Simulation summary

With DFT (PBEsol), we obtain for wurtzite magnesium telluride (space group P63mc, hexagonal) a volumetric mass density of 3.782 g/cm3, a mean distance to the closest neighbouring atom of 2.786 Å, a cell parameter a of 4.559 Å, a lattice constant c of 7.410 Å and a mean distance between the magnesium site and the 4 closest atoms of 2.788 Å. As measured, it has a density of 3.85 g/cm³ (wurtzite) and a = 4.52, c = 7.33 Å (wurtzite). Calculations on Sr2SnTiO6 (strontium tin titanium oxide) (space group Fm-3m, cubic) with B3LYP yield a calculated energy gap of 5.01 eV. With rev-vdW-DF2, we obtain for SrCaTa2O6 (space group Amm2) (on the lattice of SrCaRu2O6) a N(E) within ~0.2 eV of E_F of 0.248 states/eV per atom. Calculations on ZrWN (space group P4/nmm) with r2SCAN meta-GGA yield an average volume per atom of 14.5 Å³ per atom. With DFT (PBE), we obtain for W2Co3P (tungsten cobalt phosphide) (space group P63/mmc, hexagonal) a maximum local spin moment of 0.000 Bohr magnetons. Calculations on Ru2NbN3 (ruthenium niobium nitride) (space group P-3m1, trigonal) with DFT (PBEsol) (remark: doubtful) yield a N(E) within ~0.2 eV of E_F of 0.330 states/eV per atom. Calculations on Sn3Si (tin silicide) (space group R3m, rhombohedral) with DFT (PBEsol) yield an average volume per atom of 31.0 Å³ per atom. With PBE+D3(BJ), we obtain for NbW3Se8 (niobium tungsten selenide) (space group Pmm2, orthorhombic) an average volume per atom of 20.1 Å³ per atom. With Stillinger-Weber (force field), we obtain for Cd2Zn6S7Se (space group P3m1, trigonal) (remark: without LO-TO splitting) a highest-frequency Γ mode without LO–TO splitting of 459 cm-1. Calculations on the Co-Al compound CoAl3 (space group P4/mmm, tetragonal) (uniaxially strained by +2.4% along [100], zero transverse strain) with EAM (force field) yield a lowest Γ-point phonon frequency excluding acoustic modes (imaginary reported as negative) of 119.2 cm-1. Calculations on the Ru-Co compound RuCo (space group R-3m, rhombohedral) (lattice parameters set to RuIr values) with DFT (PBE) yield a net spin moment of 0.85 μB per atom. Calculations on BaPbSO6 (space group F-43m, cubic) with DFT (PBE) (remark: without LO-TO splitting) yield a highest-frequency Γ mode without LO–TO splitting of 723 cm-1. Calculations on Cs2SnBr3I3 (space group Fmm2, orthorhombic) with DFT (PBE) yield a maximum first-shell I–neighbour separation r_max of 2.903 Å. With SevenNet-0 (machine-learned potential), we obtain for AuInSe2 (gold indium selenide) (space group P3m1, trigonal) an average volume per atom of 29.4 Å³ per atom. With DFT (PBEsol), we obtain for Ge2Si3 (space group C2/m, monoclinic) (+2.4% equibiaxial strain in (001), other strain components zero) a hole effective mass (harmonic mean over directions) of 0.144 m₀ and a direction-averaged in-plane stress σ_ip (positive for tension) of 4.338 GPa. Calculations on AgCuO4 (silver copper oxide) (space group Imma, orthorhombic) (uniaxially strained by +2% along [010], zero transverse strain) with MACE-MPA-0 (machine-learned potential) yield an energy relative to the unstrained structure of 1.388 meV per atom and a uniaxial stress (+ tensile, − compressive) of 1.576 GPa.